DFT results

Calculations on C₂₁H₁₂OSe₂ (space group No. 13) with r²SCAN+D3(BJ) (remark: doubtful: the cells may differ in a second way, such as a distortion that only some of them made, so their differences needn't come from the stated change) yield a calculated density of 1.909 g/cm3, an a-axis length of 16.04 angstrom, a unit cell dimension b of 6.486 angstrom and a conventional unit cell angle β of 100.4 deg.
Calculations on YbNi2As2 (space group I4/mmm) (+1% biaxial strain in the (100) plane) with DFT-PBEsol yield an atomic volume of 15.7 Å3/atom.